Calculated properties

Task: estimate the r²SCAN, without spin-orbit coupling, over all directions result for Al2O5Zn2 (R3m).
Answer: average electron effective mass 0.34 m_0

Task: estimate the HSE06 with spin-orbit coupling where it matters, over all directions result for CdZn4O5 (I-4m2).
Answer: average electron effective mass 0.24 m_0

Task: estimate the r²SCAN, without spin-orbit coupling, over all directions result for Er2Ge2O7 (Fd-3m).
Answer: average electron effective mass 0.35 m_0

Q: What does r²SCAN, without spin-orbit coupling, over all directions give for ilmenite-type CuO3V (R-3)?
A: The average electron effective mass is 2.55 m_0.

Task: estimate the r²SCAN+rVV10, without spin-orbit coupling, over all directions result for CdZr(AsO4)2 (C2/m).
Answer: average electron effective mass 0.47 m_0

Task: estimate the r²SCAN, over all directions result for cesium silver bismuth bromide (Fm-3m).
Answer: average electron effective mass 0.30 m_0

Task: estimate the r²SCAN, without spin-orbit coupling, over all directions result for BLiS3Sr (Pnma).
Answer: average electron effective mass 1.12 m_0

Experimentally, Cd2GeO4 (amorphous) has an electron mass of 0.33 m_e.
Task: estimate the HSE06 with spin-orbit coupling where it matters, over all directions result for olivine-type cadmium orthogermanate (Pnma).
Answer: average electron effective mass 0.28 m_0

Q: What does r²SCAN+rVV10, without spin-orbit coupling, over all directions give for GeLaS3 (P2_1/c)?
A: The average electron effective mass is 1.22 m_0.

Task: estimate the r²SCAN, without spin-orbit coupling, over all directions result for NaNbO2 (P6_3/mmc).
Answer: average electron effective mass 1.56 m_0

Task: estimate the r²SCAN+rVV10 result for CuInMgTe3 (C222_1).
Answer: average electron effective mass 0.13 m_0

Q: What does r²SCAN, without spin-orbit coupling, over all directions give for NaP2S6Sc (P-31c)?
A: The average electron effective mass is 3.16 m_0.

Task: estimate the r²SCAN, without spin-orbit coupling, over all directions result for CuZn2GaS4 (I-42m).
Answer: average electron effective mass 0.20 m_0

Q: What does HSE06 with spin-orbit coupling where it matters, over all directions give for ordered Sc0.5Ga0.5N (Pna2_1)?
A: The average electron effective mass is 1.11 m_0.

Task: estimate the r²SCAN+rVV10, without spin-orbit coupling, over all directions result for Cu2MgSiTe4 (I-42m).
Answer: average electron effective mass 0.39 m_0

Task: estimate the r²SCAN+rVV10, without spin-orbit coupling, over all directions result for O3-sodium cobalt oxide.
Answer: average electron effective mass 1.30 m_0

Q: What does r²SCAN+rVV10 give for rubidium tetraperoxomolybdate(VI) (P2_1/c)?
A: The average electron effective mass is 24.31 m_0.

As measured, BaTiO3 (P4mm) has an electron mass of 6.5 m_e.
Task: estimate the HSE06 with spin-orbit coupling where it matters, over all directions result for hexagonal barium titanate (P6_3/mmc).
Answer: average electron effective mass 0.77 m_0

Q: What does r²SCAN+U, without spin-orbit coupling, over all directions give for Co7SnB16O32 (C2)?
A: The average electron effective mass is 46.48 m_0.

Q: What does r2SCAN give for TbCuTe2 (P3m1)?
A: The average electron effective mass is 0.52 m_0.

Task: estimate the HSE06 with spin-orbit coupling where it matters, over all directions result for B6P (R-3m) (carriers: electrons).
Answer: average electron effective mass 0.36 m_0

Task: estimate the r²SCAN+rVV10 result for B2BeNa2O5 (C2/c).
Answer: average electron effective mass 0.56 m_0

Q: What does HSE06 with spin-orbit coupling where it matters, over all directions give for thoreaulite (O6SnTa2)?
A: The average electron effective mass is 2.29 m_0.

Task: estimate the HSE06 with spin-orbit coupling where it matters, over all directions result for MgO4SnZn (Imma).
Answer: average electron effective mass 0.30 m_0